Calculated properties

- Ca2BiF (P21/c), (110) surface, 10.6 Å film: DFT-LDA electron affinity χ 3.37 eV
- GaInSb2(010) surface (#26), 7.7 Å thick film: HISS computed direct gap E_g,dir 1.356 eV; vs experiment: bulk Ga0.5In0.5Sb (alloy, F-43m): band gap 0.34 eV
- BiPbSbO6 (#149): optB88-vdW harmonic average of the effective mass of holes over crystal directions 0.782 m₀, G_VRH 35.66 GPa, VRH Young's modulus 93.93 GPa, highest Γ-point phonon frequency of the simulation cell 555.5 cm^-1, mixing energy relative to PbSb2O6 and PbBi2O6 in the P-31m structure 4.824 meV per atom, isotropic Poisson ratio (VRH) 0.317
- Mo3Ta2Ti (#123): mBEEF electronic density of states near the Fermi level (within about 0.4 eV) 1.090 states/eV per atom